Computed values

With PBEsol ΔSCF on r²SCAN+rVV10 geometries, we obtain for a Cl atom (in Cl2OW; bonded to W, and to Rh of the surface) of reacted WOCl4 (split into Cl2OW (on Rh) and 2 × Cl (on Rh)) on bare Rh(111) surface (coverage 1.01 per nm²) (remark: not checked against measurements; other products may be lower) a BE(Cl 2p3/2) + Φ(adsorbate-free surface) − BE(Cl 2p3/2, Cl bonded to W in WOCl<sub>4</sub> gas) of -1.87 eV. With RPBE ΔSCF on r²SCAN+rVV10 geometries, we obtain for a Cl atom (bonded to W, and to Ru of the surface) of intact adsorbed WOCl4 on O(2×2)/Ru(0001) surface with hcp-site O at 1/4 ML coverage (coverage 0.99 per nm²) (remark: not checked against measurements; at best metastable, as a reacted form is lower) a BE(Cl 2p3/2) + Φ(adsorbate-free surface) − BE(Cl 2p3/2, Cl bonded to W in WOCl<sub>4</sub> gas) of -2.71 eV.